Computed values

Within PET-MAD-S 1.6 (machine-learned potential), monoclinic Nb4Mo8IrRh3 in Cm is found to have a polycrystalline shear wave velocity of 2.895 km s⁻¹ and a ΘD (elastic) of 384.5 K.
Aluminum incorporated on the indium sublattice (Al_In) in rhombohedral InFeB2O6 in R-3 (on 1 of 4 sublattice sites) was studied in vdW-DF (remark: not the ground state), where its total spin magnetic moment of the cell equals 20 Bohr magnetons and its maximum site-projected spin moment equals 4.101 Bohr magnetons.
Within DFT-PBEsol, germanium incorporated on the silicon sublattice (Ge_Si) in tetragonal vanadium disilicide (VSi2) in I4/mmm (on 1 of 18 sublattice sites) is found to have a density of electronic states g(E) within roughly 0.4 eV on either side of the Fermi level of 0.430 states/eV per atom.
trigonal CoCuSnBi in P3m1 was studied in DFT-PBEsol, where its bulk modulus equals 103 GPa.
rhombohedral lead zirconium oxide in R3c was studied in MACE-MPA-0 (machine-learned potential), where its G_VRH equals 43.61 GPa, its E_VRH equals 110.4 GPa, its elastic constant C11 equals 177.5 GPa, its elastic constant C12 equals 64.31 GPa, its elastic constant C13 equals 31.52 GPa and its elastic constant C33 equals 119.7 GPa.
trigonal CaMg2PAs in P3m1 was studied in DD-RSH-CAM, where its calculated widest band gap in the vicinity of the Fermi level equals 2.113 eV and its calculated gap between the highest occupied and lowest unoccupied levels equals 2.113 eV.
Within SevenNet-l3i5 (machine-learned potential), orthorhombic AgCu6Ge in Amm2 is found to have a volume per atom of 13.1 Å³/atom.
Within DFT-PBEsol, antimony incorporated on the zinc sublattice (Sb_Zn) in orthorhombic Ag2ZnGeS4 in Pmn2_1 (on 1 of 4 sublattice sites) is found to have a substitution energy of 2.34 eV.
Within hybrid DFT (HSE06), neutral nitrogen at an interstitial site (N_i) in monoclinic Ti11Sb5 in C2 (32-atom cell, Sb-rich growth conditions) (remark: doubtful: it includes the strain energy of another functional's geometry) is found to have a defect formation enthalpy ΔHf of -2.13 eV.
Within MACE-MPA-0 (machine-learned potential), monoclinic Y2PbTe4 in C2/m is found to have a bulk modulus of 31 GPa.
orthorhombic Co3PdZr2Si4 in C222 was studied in PET-OMat-S (machine-learned potential), where its volume per atom equals 14.2 Å³/atom.
Within DFT-PBEsol, orthorhombic ordered BeZn0.25Cd0.75S0.5Te1.5 in Fmm2 is found to have a CBM effective mass of 0.19 m_0.
Within r2SCAN+D3(BJ), cadmium incorporated on the silver sublattice (Cd_Ag) in tetragonal BaAgTeF in P4/nmm (Cd doping level: 12.5%) is found to have a calculated gap between the highest occupied and lowest unoccupied levels of 0.000 eV.
Within DFT (r2SCAN), monoclinic Hg7SeTe6 in Cm is found to have a unit-cell edge length a of 7.989 Å, a length of lattice vector b of 4.612 Å and a lattice constant c of 26.45 Å.
Within DFT-PBEsol, CaMgSi in P4/nmm is found to have a density of electronic states g(E) within roughly 0.4 eV on either side of the Fermi level of 0.182 states/eV per atom.
The (100) surface of AgCu2Al4 in I4mm (5.5 Å film) was studied in hybrid DFT (HSE06) (remark: doubtful: the cells may differ in a second way, such as a distortion that only some of them made, so their differences needn't come from the stated change), where its work function Φ equals 3.93 eV.